DFT results

[r2SCAN+rVV10] a 6-atom Bi cluster on bare RuO2(110), lowest form found, unreacted with the surface (remark: this method missed its lab check; a larger cell may hold a lower, longer shape; the slab's magnetism may be an artefact): energy gain per atom on clustering of isolated adatoms (positive if clustering is favorable) = 0.46 eV, E_detach (one atom to an isolated adatom) = 0.56 eV, average energy per atom needed to remove all atoms of the cluster from the surface to vacuum as free atoms = 2.91 eV, energy required to break up into separate 4- and 2-atom clusters on the surface = 0.06 eV, energy required to break up into separate 3- and 3-atom clusters on the surface = 0.29 eV
[PBEsol] 2-atom In nanocluster on a single-layer 1T-SnS2 nanosheet, most favorable adsorption geometry found, cluster unreacted with the surface (remark: the same calculation in r2SCAN+rVV10 missed its lab check): energy gain per atom on clustering of isolated adatoms (positive if clustering is favorable) = -0.10 eV, E_detach (one atom to an isolated adatom) = -0.19 eV, average energy per atom needed to remove all atoms of the cluster from the surface to vacuum as free atoms = 2.48 eV
[r2SCAN+rVV10] Mg_3/O-TiN(111) (full O layer on the next N sites), most favorable adsorption geometry found, cluster unreacted with the surface (remark: this method missed its lab check; an idealized termination): energy gain per atom on clustering of isolated adatoms (positive if clustering is favorable) = -0.23 eV, E_detach (one atom to an isolated adatom) = -0.27 eV, formation energy per atom relative to the bulk metal = -0.72 eV, average energy per atom needed to remove all atoms of the cluster from the surface to vacuum as free atoms = 2.54 eV
[r2SCAN+rVV10] a 2-atom Ir cluster on fluorinated α-Al2O3(0001), with 15.3 bridging F per nm², lowest form found, unreacted with the surface (remark: this method missed its lab check): energy gain per atom on clustering of isolated adatoms (positive if clustering is favorable) = 2.03 eV, E_detach (one atom to an isolated adatom) = 4.06 eV, formation energy per atom relative to the bulk metal = 5.29 eV, average energy per atom needed to remove all atoms of the cluster from the surface to vacuum as free atoms = 2.29 eV
[HSE06+D3(BJ)//r2SCAN+rVV10] supported Ti cluster (6 atoms) on clean TiO2(110) in the rutile structure, most favorable adsorption geometry found, cluster unreacted with the surface (remark: the same calculation in r2SCAN+rVV10 missed its lab check; the intact adatom is only metastable; a larger cell may hold a lower, longer shape; rests on an intact structure that is metastable against reacting with the surface; the program warned about an electronic state; depends on the slab's thickness): energy gain per atom on clustering of isolated adatoms (positive if clustering is favorable) = -0.32 eV
[PBEsol] a 6-atom Ni cluster on hydroxylated monoclinic HfO2(-111), with 2.3 terminal OH and 2.3 bridging OH per nm², lowest form found, unreacted with the surface (remark: the same calculation in r2SCAN+rVV10 missed its lab check): energy gain per atom on clustering of isolated adatoms (positive if clustering is favorable) = 0.35 eV, E_detach (one atom to an isolated adatom) = 0.64 eV, formation energy per atom relative to the bulk metal = 1.69 eV, average energy per atom needed to remove all atoms of the cluster from the surface to vacuum as free atoms = 3.77 eV, energy required to break up into separate 4- and 2-atom clusters on the surface = 1.80 eV
[rev-vdW-DF2] 2-atom Pd cluster on β-Si3N4(10-10) with 4.5 NH2 and 4.5 NH per nm², most favorable adsorption geometry found, cluster unreacted with the surface (remark: the same calculation in r2SCAN+rVV10 missed its lab check; may include a change of the surface itself): energy gain per atom on clustering of isolated adatoms (positive if clustering is favorable) = 0.23 eV, E_detach (one atom to an isolated adatom) = 0.46 eV
[PBEsol] 5-atom Sn cluster on bare C54 TiSi2, (001) face, most favorable adsorption geometry found, cluster unreacted with the surface (remark: the same calculation in r2SCAN+rVV10 missed its lab check; rests on an intact structure that is metastable against reacting with the surface; the thin slab distorts; the surface is metastable, as it has a lower form): energy gain per atom on clustering of isolated adatoms (positive if clustering is favorable) = -0.05 eV, E_detach (one atom to an isolated adatom) = -0.01 eV, energy required to break up into separate 3- and 2-atom clusters on the surface = 0.02 eV